Calculated properties

We ran transition-state theory on optB88-vdW//r2SCAN+rVV10 on the reaction O-H* + ZrCp(NMe2)3 → O-Zr(C5H5)(NMe2)2* + HNMe2 (ZrCp(NMe2)3 = (cyclopentadienyl)tris(dimethylamido)zirconium) at a full inhibitor layer of butanethiol (bound by BuSH + OH* → C4H9S* + H2O; 3.3 per nm²), less one molecule per cell, on amorphous HfO2 film surface with an areal OH density of 6.7/nm² (1.19 nm² supercell, gas pressure 10 Pa) (remark: not checked against measurements; an unconfirmed saddle; one patch of a glass that a learned potential made; the separated products may be too high; with estimated vibrations) and found that its log10 of the net turnover frequency in s⁻¹ at 150 °C, neglecting competing reactions is 4.1, its log10 of the net turnover frequency in s⁻¹ at 250 °C, neglecting competing reactions is 2.9 and its log10 of the net turnover frequency in s⁻¹ at 350 °C, neglecting competing reactions is 1.7. We ran transition-state theory on r2SCAN+rVV10 on (cyclopentadienyl)indium adsorbed on a full inhibitor layer of butanethiol (bound by BuSH → C4H9S* + ½ H2; 5.6 per nm²), less one molecule per cell, on TiN(100) (clean surface) (1.78 nm² surface unit cell) (remark: not checked against measurements; its electronic state is in doubt; the reference layer relaxed to a lower form; with estimated vibrations) and found that its log10 of the rate constant for non-dissociative desorption in s⁻¹ at 150 °C is 12.9. We ran optB88-vdW//r2SCAN+rVV10 on the reaction O-H* + Hf(MeCp)2Me(OMe) → O-Hf(MeCp)2(OMe)* + CH4 (Hf(MeCp)2Me(OMe) = methoxo(methyl)bis(methylcyclopentadienyl)hafnium) on α-cristobalite SiO2(101) with 4.9 single silanols per nm² (1.63 nm² cell) (remark: r2SCAN+rVV10 missed its lab check on barriers) and found that its activation barrier from the adsorbed state is 0.90 eV and its transition-state energy referenced to the reactants at infinite separation is -0.41 eV.